At the HSE06-D3(BJ)//r2SCAN+rVV10 level, the reaction O-H* + MoCl5 → O-MoCl4* + HCl at a full inhibitor layer of FC6H4NH2 (bound by FC6H4NH2 + OH* → C6H5NF* + H2O; 3.6 per nm²), less one molecule per cell, on a-Al2O3 with a surface OH coverage of 7.2 per nm² (surface cell area 1.11 nm²) (remark: not checked against measurements; one patch of a glass that a learned potential made; the slab has a lower form) shows a transition-state energy (relative to the separated reactants) of -0.36 eV, an activation barrier (from the adsorbed state) of 1.36 eV and a shift of the transition-state energy by the inhibitor (inhibited less uninhibited surface, each at its best site) of 1.09 eV.
According to transition-state theory on HSE06-D3(BJ)//r2SCAN+rVV10, H2 adsorbed on amorphous TiO2 carrying chemisorbed O-Mo(PhEt)(PhEt·H)* (from Mo(PhEt)2 + O-H*, H added to one PhEt), 4.1 OH per nm² (surface cell area 1.46 nm²) (remark: not checked against measurements; one patch of a glass that a learned potential made; the precursor's own reaction is doubtful) has a Arrhenius activation energy of molecular desorption (250 °C) of 0.03 eV, a log10 of the rate constant of molecular desorption in s⁻¹ (150 °C) of 11.9, a log10 of the rate constant of molecular desorption in s⁻¹ (250 °C) of 12.0, a log10 of the rate constant of molecular desorption in s⁻¹ (350 °C) of 12.0 and a log10 of the rate constant of molecular desorption in s⁻¹ (450 °C) of 12.0.
According to transition-state theory on optB88-vdW//r2SCAN+rVV10, the reaction Ru(EtCp)2 → C14H17Ru* + H* (by C-H scission, on the surface's metal atoms; Ru(EtCp)2 = bis(ethylcyclopentadienyl)ruthenium) on 0.50 ML O/Mo(110) in the (2×1) phase (3-fold hollow sites) (1.12 nm² surface unit cell, gas-phase pressure of 10 Pa) (remark: r2SCAN+rVV10 missed its lab check on sticking probabilities) has a Arrhenius activation energy of the reaction from the adsorbed state (250 °C) of 0.66 eV, a log10 of the rate constant of the reaction from the adsorbed state in s⁻¹ (250 °C) of 6.3, a log10 of the reverse rate constant in s⁻¹ (250 °C) of 6.0 and a log10 of the reaction probability per collision (250 °C) of -0.8.
At the r2SCAN+rVV10 level, the reaction F* + HfCl4 → Cl* + HfFCl3 on a-HfO2 with 6.7 F/nm² (surface cell area 1.19 nm²) (remark: one patch of a glass that a learned potential made; the slab has a lower form) shows a length of the new Cl-Hf bond in the product of 2.35 Å.
At the transition-state theory on rev-vdW-DF2//r2SCAN+rVV10 level, the reaction MoOCl4 → MoCl4* + O* on Si0.5Ge0.5(100)-(2×1), with one H on each dimer atom (1.22 nm² cell, gas at 10 Pa) (remark: this method missed its lab check on sticking probabilities; a higher saddle may lie on the way; an electron probably moves on adsorption; one random arrangement of the alloy; other bonds change too; the product can fall back, so it assumes a further step that takes 1 s; with estimated vibrations) shows a log10 of the net rate per site in s⁻¹, ignoring competing reactions (150 °C) of -2.5, a log10 of the net rate per site in s⁻¹, ignoring competing reactions (250 °C) of -3.4, a log10 of the net rate per site in s⁻¹, ignoring competing reactions (350 °C) of -4.8 and a log10 of the net rate per site in s⁻¹, ignoring competing reactions (450 °C) of -5.8.
At the optB88-vdW//r2SCAN+rVV10 level, the reaction Ru(tmm)(CO)3 → C7H5O3Ru* + H* (by C-H scission; Ru(tmm)(CO)3 = tricarbonyl(trimethylenemethane)ruthenium) at a full inhibitor layer of FC6H4NH2 (bound by FC6H4NH2 → C6H5NF* + ½ H2; 2.5 per nm²) on bare Ru(0001) (1.57 nm² cell) (remark: not checked against measurements; the top may be a constrained point on the way into the layer) shows a transition-state energy (relative to the separated reactants) of 0.77 eV and a shift of the transition-state energy by the inhibitor (inhibited less uninhibited surface, each at its best site) of 3.49 eV.
At the transition-state theory on optB88-vdW//r2SCAN+rVV10 level, the reaction Ru(tmm)(CO)3 → Ru(tmm)(CO)2* + CO* (Ru(tmm)(CO)3 = tricarbonyl(trimethylenemethane)ruthenium) at a full inhibitor layer of 1,3-diisopropylimidazol-2-ylidene (bound by IiPr → IiPr*; 1.3 per nm²) on clean Cu(111) (1.48 nm² surface unit cell, gas-phase pressure of 10 Pa) (remark: not checked against measurements; from a constrained structure, not a true saddle; the inhibitors move aside, over an unknown barrier; the top may be a constrained point on the way into the layer; with estimated vibrations) shows a Arrhenius activation energy of the reaction from the adsorbed state (250 °C) of 1.09 eV, a log10 of the rate constant of the reaction from the adsorbed state in s⁻¹ (250 °C) of 1.5, a log10 of the reverse rate constant in s⁻¹ (250 °C) of 4.1 and a log10 of the forward rate per site in s⁻¹, ignoring the reverse reaction (250 °C) of -6.8.
According to transition-state theory on rev-vdW-DF2//r2SCAN+rVV10, bis(ethylcyclopentadienyl)ruthenium adsorbed on a full inhibitor layer of diethyl disulfide (bound by Et2S2 → 2 C2H5S*; 2.8 per nm²), less one molecule per cell, on clean TiN(100) (1.78 nm² surface unit cell, gas-phase pressure of 10 Pa) (remark: not checked against measurements; with estimated vibrations) has a log10 of the equilibrium fractional coverage by the intact molecule, ignoring reactions (250 °C) of -8.6.
At the ωB97M-V//r2SCAN+rVV10 level, the reaction O-[C3H9Si]* + Si(OH)(OtBu)3 → O-Si(OtBu)3* + [C3H9Si]OH (Si(OH)(OtBu)3 = tris(tert-butoxy)(hydroxy)silane) at a full inhibitor layer of (dimethylamino)trimethylsilane (bound by SiMe3(NMe2) + H* → SiC3H9* + C2H7N; 0.7 per nm²) on SiOCH, modeled as methylated amorphous SiO2 with 2.8 Si-CH3 and 1.4 OH per nm² (surface cell area 1.45 nm²) (remark: not checked against measurements; a higher saddle may lie on the way; from a constrained structure, not a true saddle; one patch of a glass that a learned potential made; the slab may have a lower form) shows a transition-state energy (relative to the separated reactants) of 2.21 eV and an activation barrier (from the adsorbed state) of 3.25 eV.
At the r2SCAN+rVV10 level, MoCl5 adsorbed on a full inhibitor layer of aniline (bound by aniline → C6H6N* + ½ H2; 3.5 per nm²) on 0.50 ML O/W(110) in the (2×1) phase (3-fold hollow sites) (surface cell area 1.70 nm²) (remark: not checked against measurements; the adsorbed precursor is ionized, so this holds only at about one per cell) shows a molecular adsorption energy (negative if bound) of -1.00 eV.
At the r2SCAN+rVV10 level, the reaction N-H* + Hf(OtBu)4 → N-Hf(OtBu)3* + tBuOH (Hf(OtBu)4 = tetrakis(tert-butoxo)hafnium) on amorphous Si3N4 with 4.3 F and 4.3 NH per nm² (1.16 nm² cell) (remark: crowded by its periodic images; one patch of a glass that a learned potential made; the slab has a lower form) shows a H-O distance at the transition state (a bond that the reaction forms) of 1.21 Å, a Hf-N distance at the transition state (a bond that the reaction forms) of 2.39 Å, a N-H distance at the transition state (a bond that the reaction breaks) of 1.31 Å, a Hf-O distance at the transition state (a bond that the reaction breaks) of 2.14 Å, a lower bound on the transition state's imaginary frequency of 955 cm-1 and a zero-point correction to the transition-state energy (relative to the separated reactants) of -0.01 eV.
At the transition-state theory on r2SCAN+rVV10 level, the reaction O-H* + Ru(EtCp)2 → O-Ru(EtCp)* + EtCpH (Ru(EtCp)2 = bis(ethylcyclopentadienyl)ruthenium) at a full inhibitor layer of (dimethylamino)trimethylsilane (bound by SiMe3(NMe2) + H* → SiC3H9* + C2H7N; 2.8 per nm²), less one molecule per cell, on OH-terminated wurtzite ZnO(0001) with a bridging hydroxyl density of 5.6 nm⁻² (1.44 nm² surface unit cell, gas-phase pressure of 10 Pa) (remark: not checked against measurements; an unconfirmed saddle; the polar slab has an unscreened field; the separated products may be too high; with estimated vibrations) shows a log10 of the net rate per site in s⁻¹, ignoring competing reactions (150 °C) of -17.4, a log10 of the net rate per site in s⁻¹, ignoring competing reactions (250 °C) of -14.4 and a log10 of the net rate per site in s⁻¹, ignoring competing reactions (350 °C) of -12.3.